Computed values

Compound & Symmetry & System & Method & Remark & Formation energy [eV/atom] & experiment \\
\hline
tetragonal HfPd$_5$Al$_4$ & P4/mmm, no. 123 & - & r²SCAN & - & -0.8 & - \\
NbFe6Ge4Si2 & P6/mmm & - & PBEsol & doubtful & -0.4 & - \\
orthorhombic In$_7$AlSb$_8$ & Amm2, no. 38 & - & r²SCAN & - & -0.2 & - \\
tetragonal ZrTiMoPd & P4mm, no. 99 & - & r²SCAN & - & -0.4 & - \\
cubic NiFe & Pm$\bar{3}$m, no. 221 & - & SevenNet-l3i5 (machine-learned potential) & - & -0.1 & - \\
trigonal ScTi$_3$Bi$_2$P$_2$ & P$\bar{3}$m1, no. 164 & 2% unlike-species pairs, P3m1 ordering & PBEsol & doubtful: a label or description may not fit the structure that was computed & -0.9 & - \\
cubic CrPt$_6$Cu & Fm$\bar{3}$m, no. 225 & - & PET-OMat-S (machine-learned potential) & - & -0.2 & - \\
tetragonal RbAgC$_2$ & P4/mmm, no. 123 & - & rSCAN & - & 0.3 & - \\
rhombohedral BaSrPBr & R3m, no. 160 & - & PBEsol & - & -1.6 & - \\
tetragonal Ni$_2$Al$_3$ & I4/mmm, no. 139 & - & PET-OMat-S (machine-learned potential) & - & -0.5 & Ni2Al3 (δ, P-3m1): formation enthalpy = -283 kJ/mol (298 K) \\
tetragonal LuCuP$_2$ & P4/nmm, no. 129 & - & r²SCAN & - & -0.9 & - \\
tetragonal Ba$_6$MgHg & I4/mmm, no. 139 & - & PBEsol & - & -0.1 & - \\
Cs2K3AuO2Te & P-4m2 & - & TM & - & -1.0 & - \\
rhombohedral Rb$_5$AgAs$_2$ & R$\bar{3}$m, no. 166 & - & r²SCAN & - & -0.4 & - \\
monoclinic Pd$_3$Pt$_3$Al$_8$ & P2/m, no. 10 & - & MS-PBEl & doubtful: it includes the strain energy of another functional's geometry & -0.8 & - \\
tetragonal CaAgS$_2$ & P4/mmm, no. 123 & - & HSE06 & doubtful: it includes the strain energy of another functional's geometry & -1.0 & - \\